Crystal, Method, Result
Σ9 (221)[1-10] symmetric tilt grain boundary in fluorite CoSi2, r2SCAN, shortest Co-Co contact 2.78 Å; minimum Co-Si internuclear distance 2.17 Å; shortest Si-Si contact 2.36 Å
hcp Co, rev-vdW-DF2, shortest Co-Co interatomic distance 2.460 Å